With r2SCAN+rVV10, we obtain for monoclinic Hf0.5Zr0.5O2, space group P21/c, anion-doped with carbon (3.12% of anion sites) and containing 3.12% compensating oxygen vacancies (zero stress, one Hf16Zr16C2O60 special quasirandom structure (SQS)) a CN_eff(C) of 3.9 and a mean interatomic distance from C to its bonded neighbors of 2.155 Å.